Calculated properties

We ran r²SCAN on P4S [Amm2] and found that its total magnetic moment per atom is 0.00 Bohr magnetons per atom.
We ran r²SCAN on Tl4AuTe2I [I4/mcm] and found that its calculated bandgap energy is 0.00 eV.
When silver hexafluorotantalate (AgTaF6) [R-3, No. 148] is calculated with HSE06, the calculated bandgap energy is 5.42 eV.
We ran r²SCAN on Li3RhAl2 [P3m1, No. 156] and found that its formation energy per atom is -0.39 eV/atom.